Calculated properties

Q: What does DFT-LDA give for SrPdNiGa<sub>5</sub> (space group Imm2, no. 44) (remark: doubtful: it includes the strain energy of another functional's geometry)?
A: The E<sub>f</sub> is -0.5 eV atom⁻¹.

Q: What does DFT-LDA give for Ti2Ir4Ni2B (space group I4/mmm) (remark: doubtful: it includes the strain energy of another functional's geometry)?
A: The E<sub>f</sub> is -0.6 eV atom⁻¹.

Q: What does MACE-MPA-0 (machine-learned potential) give for CrRu3 (space group Pmmn)?
A: The E<sub>f</sub> is 0.0 eV atom⁻¹.

Q: What does PBEsol+D3 give for Zn<sub>7</sub>STe<sub>6</sub> (space group I-4m2, no. 119) (remark: doubtful: it includes the strain energy of another functional's geometry)?
A: The E<sub>f</sub> is -0.2 eV atom⁻¹.